DFT results

DD-RSH-CAM predicts that Ru on the Sn site in rutile SnO2 (No. 136) has a free-to-bound emission linewidth at 300 K (hole capture in charge state 0) of 0.59 eV.
HSE06-D3(BJ)//r2SCAN+rVV10 gives the reaction PH3(g) → PH2* + H* (dissociative adsorption; PH2 goes to the Si rest atom and H to the Si adatom) at an adatom and the nearest rest atom (bare Si and bare Si) on unpassivated Si(111)-2×2 surface with silicon adatoms (surface cell area 1.54 nm²) (remark: r2SCAN+rVV10 missed its lab check on barriers; the path was followed in a higher electronic state) a TS energy vs. separated reactants of -0.58 eV and an activation energy for the back reaction of 1.64 eV.
one-shot HSE06 on r2SCAN+rVV10 orbitals and geometries predicts that a substrate-free Hf0.5Zr0.5O2 film 6 cation layers thick, cut parallel to the (100) plane of the non-polar Pbcn crystal (+1.5% equibiaxial strain, adsorbate-free, plane-by-plane Hf/Zr alternation, hkl relative to a 4.9 × 5.7 × 5.2 Å cell) (remark: not checked against measurements; the k-mesh can miss a band edge) has an E_vac − E_CBM(bulk) averaged over both faces of 2.57 eV.
transition-state theory on ωB97M-V//r2SCAN+rVV10 predicts that the reaction SiH2Cl* → SiH* + HCl(g) (elimination from an adsorbed fragment; the group's Cl leaves with one of its own H atoms) at two bonded surface atoms (Ge-SiH2Cl and Ge-H) on otherwise H-covered Si(110) (1.25 nm² cell) (remark: not checked against measurements; the products lie above the transition state) has a decadic logarithm of the kinetic constant for passing over the barrier, k in s⁻¹, at 400 °C of -9.0, a decadic logarithm of the kinetic constant for passing over the barrier, k in s⁻¹, at 600 °C of -3.9, a decadic logarithm of the kinetic constant for passing over the barrier, k in s⁻¹, at 800 °C of -0.6 and a decadic logarithm of the kinetic constant for passing over the barrier, k in s⁻¹, at 1000 °C of 1.7.
ωB97M-V//ωB97X-D3(BJ) predicts that the gas-phase ion-pair formation e⁻ + Ru(allyl)I(CO)2 → RuI(CO)2⁻ + allyl⁺ + e⁻ (remark: not checked against measurements) has an Eth (thermochemical, 0 K) of 7.87 eV.
ωB97M-V//ωB97X-D3(BJ) gives SCl⁺ formation from an isolated S2Cl2 molecule (e⁻ + S2Cl2 → SCl + SCl⁺ + 2e⁻) (parent molecule: disulfur dichloride) (remark: not checked against measurements) an Eth (thermochemical, 0 K) of 12.21 eV.
r2SCAN meta-GGA predicts that vacancy-assisted Ti migration in NiAl (No. 221) (Ni-site substitutional–vacancy pair, vacancy also on the Ni site) (remark: this method missed its lab check; an upper bound) has an Ea for diffusion at constant cv of 2.72 eV.
r2SCAN-D4//ωB97X-D3(BJ) predicts that the gas-phase ion-pair formation e⁻ + BMe(NMe2)2 → B(NMe2)2⁺ + CH3⁻ + e⁻ (remark: not checked against measurements) has an Eth (thermochemical, 0 K) of 9.13 eV.
optB88-vdW//rev-vdW-DF2 gives an adlayer of RuCp on Ru(10-15) (1.69 nm² surface supercell) (remark: not checked against measurements) an average formation energy per adsorbate at a coverage of 0.6 nm⁻², relative to bulk Ru and gas-phase CH4 and H2 of 3.85 eV, an average formation energy per adsorbate at a coverage of 1.2 nm⁻², relative to bulk Ru and gas-phase CH4 and H2 of 3.90 eV, an average formation energy per adsorbate at a coverage of 1.8 nm⁻², relative to bulk Ru and gas-phase CH4 and H2 of 3.99 eV, an average formation energy per adsorbate at a coverage of 2.4 nm⁻², relative to bulk Ru and gas-phase CH4 and H2 of 4.05 eV, an average formation energy per adsorbate at a coverage of 3.0 nm⁻², relative to bulk Ru and gas-phase CH4 and H2 of 4.34 eV and an average formation energy per adsorbate at a coverage of 3.5 nm⁻², relative to bulk Ru and gas-phase CH4 and H2 of 4.52 eV.
rev-vdW-DF2//r2SCAN+rVV10 gives the etch step (*O)3Si(CH3) + H2O(g) → (*O)3Si(OH) + CH4(g) (H2O replacing CH3) on non-crystalline SiO2 carrying 4.1 Si-CH3 moieties per nm² (scission of the 1.85 Å bond at the Si with starting bonds Si-O 1.62, 1.64, 1.67 Å and Si-C 1.85 Å, in-plane cell area 1.45 nm²) (remark: not checked against measurements; may include the release of crowding strain; one patch of a glass that a learned potential made; one site of one small amorphous model) an overall reaction energy (isolated reactants to isolated products) of -1.13 eV, an energy change on forming the adsorbed products from the separated reactants of -1.34 eV and a desorption energy of the gas-phase product of 0.21 eV.
r2SCAN on HSE06 geometries gives Cu on the Si site in 4H-SiC (4H polytype, charge -1, spin 1, on the hexagonal site of Si, about C3v symmetry, nucleus: Si with 4 C at 1.82 to 1.90 Å, 3.04 Å from the atom with the most spin, mean of 3 alike) (remark: not fully relaxed; the isotropic part lacks core polarization) a ²⁹Si isotropic hyperfine coupling constant of -5.19 MHz and a ²⁹Si dipolar hyperfine coupling T (A∥ = a_iso + 2T) of -0.84 MHz.
optB88-vdW//r2SCAN+rVV10 predicts that the reaction MoO2Cl2 → MoO2Cl* + Cl* at a full inhibitor layer of N,N-dimethylaniline (bound by PhNMe2 → C8H10N* + ½ H2; 2.0 per nm²), less one molecule per cell, on clean Mo(110) surface (1.54 nm² surface unit cell) (remark: not checked against measurements) has a ΔE, separated reactants → adsorbed products of -4.60 eV.
HSE06 hybrid DFT gives interstitial N in a stack of amorphous Al2O3 sandwiched between W(110) electrodes, with an excess of 6.2 O per nm² (interface 1, 1.3 Å from the electrode's surface plane, 8.8×10¹³ /cm²) (remark: one site in one model; the defect moves or rebonds away from this site; includes a wider rearrangement of the stack; not checked against measurements) a formation energy at the Fermi energy of the electrode, using the N2 molecule as the chemical potential reference of -1.94 eV.
HSE06 on r2SCAN+rVV10 geometries predicts that (Zn, Si)-codoped w-AlN with Zn on 8.33% and Si on 8.33% of cation sites (film orientation (0001), biaxial strain +1%, one Al40Zn4Si4N48 SQS, switching path: uniform, via layered hexagonal) (remark: not checked against measurements) has an activation barrier for ferroelectric switching of 382.6 meV per formula unit.
r2SCAN-D4//ωB97X-D3(BJ) predicts that the gas-phase dissociative electron attachment e⁻ + HCNH → HNC + H⁻ (parent molecule: iminomethyl radical) (remark: not checked against measurements) has an Eth (thermochemical, 0 K) of 0.95 eV.
DD-PBE0 predicts that molecular O2 at an interstitial site in a-Ga2O3 (void-adjacent site where it sits as triplet O2 in charge state 0, neither O bonded to a metal) (remark: a learned potential made the glass; not checked against measurements, and a related check on crystals missed; one site in one model) has a U_eff of -0.63 eV.
r2SCAN-D4/SMD//B3LYP-D4 with 12 explicit outer waters predicts that the aqueous half-reaction [Ce(SO4)2(H2O)5] + H2O + e⁻ ⇌ [Ce(SO4)2(H2O)6]⁻ (ligand, in any protonation state: sulfate) (remark: the method's mean absolute error on like measurements is 0.30 V; Ce's f orbital was held fixed, which can move it by several kJ/mol) has an E°_red (vs. SHE) of 0.75 V.
r2SCAN ΔSCF on r2SCAN+rVV10 geometries predicts that a surface Co atom (bonded to 9 Co, and to Mo of the adsorbate; 0.1 Å below the adsorbate-free surface's top heavy atom) beside the adsorbed product of the step MoO2Cl* → MoO2* + Cl* (earlier: MoO2Cl2 dissociates at its bond to Cl) on clean Co(0001) surface (areal coverage of 1.19 per square nanometer) (remark: its lab check passed, but had no case like this; its calibration, in a metal, may not carry over; the product may have lower forms; about the mean of a spin-split line) has a Co 2p3/2 core-electron binding energy (CEBE) from EF on a scale anchored to one measured line of 778.57 eV.
PBEsol ΔSCF on r2SCAN+rVV10 geometries predicts that a C atom (in C12H15HfO; bonded to 3 C and Hf; one of 2 alike) of the adsorbed product of the step O-Hf(MeCp)2(OMe)* + H2O → O-Hf(MeCp)2(OH)* + MeOH (earlier: Hf(MeCp)2Me(OMe) binds at O-H and loses Me as CH4) on hydroxylated monoclinic HfO2(-111), with 2.3 terminal OH and 2.3 bridging OH per nm² (coverage 0.76 per nm²) (remark: its lab check passed, but had no case like this; the product may have lower forms) has a C 1s binding energy (referenced to the vacuum level of the adsorbate-free surface, calibrated to one measured line) of 289.95 eV.
DFT-LDA predicts that a rutile TiO2 supercell (8 formula units) with 1 Zr substituting for Ti (coherently strained (001) film, biaxial ε∥ = -2%, C2 symmetry) (remark: not checked against measurements) has a strain energy relative to the unstrained cell of 29.2 meV per formula unit and an average in-plane stress (tensile positive) of -7.5 GPa.
PBEsol on HSE06 geometries gives the model's 6 O atoms bonded to two Al in the amorphous Al2O3 in a stack of Al2O3/In0.5Ga0.5As(110) stack (remark: atoms' shifts narrowly missed their lab check; one small model of the interface; the alloy is an ordered stand-in) an average initial-state binding-energy shift ΔEB of the O 1s level from its mean in the interior of the amorphous Al2O3 of -1.45 eV, a minimum initial-state ΔBE(O 1s) vs. mean line in the a-Al2O3 interior of -1.65 eV and a highest O 1s core-level BE shift excluding final-state effects, referenced to the mean line inside the amorphous Al2O3 of -1.21 eV.
PBE0-D3(BJ)/SMD//B3LYP-D4 gives the aqueous cleavage of the Si-O bond of SiH3-OH by HF2⁻ (3 further explicit waters, etchant at 1 mol/L, an alternative to the lowest path found, associative path) (remark: this method missed its lab check; rough, as a constrained structure stands in for a saddle) a ΔG‡(25 °C, largest rise from reactants or any earlier minimum) of 69.3 kJ mol⁻¹.
r2SCAN+rVV10//rev-vdW-DF2 predicts that the surface dissociation step CH2NCH2* + * → CH2NCH* + H* on Ni/Si-terminated NiSi(111) (remark: the same calculation in rev-vdW-DF2 missed its lab check) has a forward activation barrier from the adsorbed reactant of 1.27 eV.
harmonic transition-state theory on rev-vdW-DF2 predicts that the elementary step W(CO)3* + * → W(CO)2* + CO* on tetragonal WSi2(112) with Si termination (remark: this method missed its lab check on barriers) has a log₁₀ of the forward rate constant kf (s⁻¹) at 200 °C of 4.9, a log₁₀ of the forward rate constant kf (s⁻¹) at 300 °C of 6.2, a log₁₀ of the forward rate constant kf (s⁻¹) at 400 °C of 7.2 and a base-10 logarithm of the per-site reverse rate constant in s⁻¹ at 300 °C and unit coverages of 10.1.
rev-vdW-DF2 gives the decomposition of surface-bound CF2O to surface-bound CF2 and oxygen adatom on Ir(211) (remark: this method missed its lab check) a forward activation barrier from the adsorbed reactant of 0.79 eV and an ETS − E(gas-phase reactant) of -0.29 eV.
PBE0-D3(BJ)/SMD//B3LYP-D4 gives aqueous Si-N acid hydrolysis of Si(NH2)2F-NHSiH3 (SiN cluster model) with H3O⁺ (2 additional explicit H₂O, etchant at 1 mol L⁻¹, alternative pathway (associative) rather than the lowest found) (remark: this method missed its lab check; rough, as a constrained structure stands in for a saddle; ωB97M-V's Si-N barriers are far below those from measured etch rates) a ΔG‡(25 °C, largest rise from reactants or any earlier minimum) of 55.2 kJ mol⁻¹.
ωB97M-V//ωB97X-D3(BJ) gives gaseous SeMe(iPr) (name: isopropyl(methyl)selenium) (remark: not checked against measurements; spin-contaminated; the ion is at best metastable) an anion vertical detachment energy (anion consists of loosely bound fragments) of 1.88 eV.
ωB97M-V/SMD//B3LYP-D4 predicts that the third transition state in the aqueous cleavage of the Ti-N bond of Ti(OH)3-NH2 (a cluster model of the oxidised surface of a nitride of Ti) by H2O2 (keeping its O-O bond) (3 further explicit waters, etchant at 1 mol/L, a path on which the metal first binds the new group; at this point: Ti-O forms and H transfer) has a Wiberg index of the scissile Ti–N bond to the leaving group of 0.35, an intrinsic atomic orbital (IAO) charge on the Ti center of 1.49 e, an IAO atomic charge on the departing N atom of -0.77 e and a Wiberg index of the developing Ti···O bond of 0.49.
DFT (PBEsol) gives tetragonal (P42/nmc) HfO2 with Mg on 3.12% of the cation sites and compensating vacancies on 1.56% of the O sites (clamped to the polar phase's (111) plane at +2% biaxial strain, in its own lowest orientation, one quasi-random Hf31MgO63 cell) (remark: the same calculation in r2SCAN+rVV10 missed its lab check; the tetragonal cell is distorted, and is tetragonal only on average) an energy relative to the polar orthorhombic Pca2_1 film of 23.3 meV per formula unit.
HSE06 on r2SCAN geometries predicts that an O atom (bonded to 1 In, 1 Ga and 2 Zn; 2.74 Å from the defect) at interstitial H (charge -1; as a hydroxyl; nearest metals Ga at 2.4 Å, Ga at 2.4 Å, In at 2.6 Å, In at 2.6 Å and Ga at 3.0 Å) in amorphous indium gallium zinc oxide with an atomic ratio of In:Ga:Zn = 1:3:2 (remark: such values missed their lab check; a learned potential made the glass; it may ionize in a larger cell; metals trap two of the electrons, and in HSE06 such forms are almost never as stable as charge +1) has a ¹⁷O quadrupole coupling constant (C_Q) of -3.25 MHz.
r2SCAN with HSE06 band edges predicts that interstitial Ag in rutile (TiO2) (remark: a lower state may be missing; less sure for a partly filled d or f shell; a charge may not be stable; the host's gap is unsure; the guest may have taken a host atom's site) has an E(3+/2+) - E_VBM of 1.46 eV, an E_CBM - E(3+/2+) of 1.91 eV, an E(2+/+) - E_VBM of 1.48 eV and an E_CBM - E(2+/+) of 1.90 eV.
transition-state theory on ωB97M-V//PBE0-D3(BJ) predicts that the gas-phase reaction SiMe3(OMe) → SiHMe3 + HCHO (remark: not checked against measurements) has a log10(k∞/s⁻¹) at 200 °C of -22.1, a log10(k∞/s⁻¹) at 300 °C of -16.0 and a log10(k∞/s⁻¹) at 400 °C of -11.7.